Simulation summary

| compound | symmetry | case | functional | result |
|---|---|---|---|---|
| SrPd2As2 | I4/mmm, tetragonal | - | r²SCAN | density ρ 7.52 g/cc; energy relative to competing phases 1 meV per atom; atomization energy per atom 3.99 eV per atom; DOS at the Fermi level 0.37 per eV per atom |
| La4PtZn | Pmn2_1, orthorhombic | - | r²SCAN | minimum over directions of the r2SCAN phonon-limited resistivity ρ at 300 K 173.05 μΩ cm; ρ_max/ρ_min over crystal directions in r2SCAN 1.76; r2SCAN electron-phonon resistivity at 77 K in the Ziman approximation 49.98 μΩ cm; r2SCAN phonon-limited TCR at 300 K 0.338 % per K; Drude relaxation time at 300 K (r2SCAN) 3.7 fs; r2SCAN plasma frequency 2.49 eV |
| ErCd2In | Cmcm, orthorhombic | - | r²SCAN | formation enthalpy -0.37 eV per atom |
| GaZrS3 | P3m1, trigonal | temperature: 300 | Boltzmann equation in PET-MAD, on a structure that the potential relaxed and DFT didn't | orientationally averaged κ_ph at T = 300 K from the BTE with MLIP force constants 17.10 W/m·K; κ_ph at 300 K along the most thermally conductive direction, from the BTE using a machine learning potential (MLP) 25.53 W/m·K; directionally averaged lattice thermal conductivity κ_L of the isotopically pure crystal at 300 K from the phonon BTE with an ML potential 17.95 W/m·K; MLIP-BTE average phonon linewidth normalized by frequency at 300 K 2.2 %; fractional contribution of the wave-like channel to κ_ph at T = 300 K from the BTE using a machine-learning potential (MLP) 1 %; 4ph share of the total scattering rate of heat-carrying phonons at 300 K (phonon BTE with an ML potential) 8 % |
| Li2Ti8O17 | C2/m, monoclinic | - | HSE | computed VBM–CBM gap 4.65 eV |
| Li2Ba2MoO6 | R-3m, rhombohedral | - | r²SCAN | mean atomic volume 13.3 Å^3/atom |
| Ba3WO5Cl2 | Imm2 | - | r²SCAN+rVV10 | formation enthalpy -2.96 eV per atom |
| SrMg2As2 | P-3m1, trigonal | - | r²SCAN+rVV10 | net magnetization 0.00 Bohr magnetons per atom |